DFT results

VTc(111) (Pm-3m) contact to GeS(100) (Pnma) by r2SCAN+rVV10 with HSE06 band edges (remark: this method failed a lab check: a barrier's change between two metals on one substrate) -> n-SBH 0.99 eV, p-SBH 0.70 eV
RuGa/Ge(111) contact by DFT-r2SCAN -> specific interface energy γi 0.73 J/m2